Simulation summary

Formula & Theory & Lattice contribution to the thermal conductivity at 300 K, maximized over direction (Boltzmann equation, r2SCAN functional) [W/m-K] \\
\hline
wurtzite cadmium sulfide & r2SCAN+rVV10 & 11.28 \\